{"formula": "yttrium oxyorthogermanate", "sg": "C2/c", "case": "Co_Ge defect, 1 in 4", "xc": "HSE06", "remark": "doubtful", "computed widest gap near the Fermi level [eV]": 3.061}
{"formula": "ordered W0.75Mo0.25Se1.25Te0.75", "sg": "P1", "case": "neutral V_Se defect (site 2 of 5), 24-atom cell", "xc": "HSE06", "computed widest gap near the Fermi level [eV]": 0.902, "computed gap between filled and empty levels [eV]": 0.902}